Compound  Space group  Functional  Energy of mixing from AlP and GaP in the F-43m structure [meV/atom]
AlGaP2  P-4m2  PET-OMAD-S+D3(BJ) (machine-learned potential)  4.112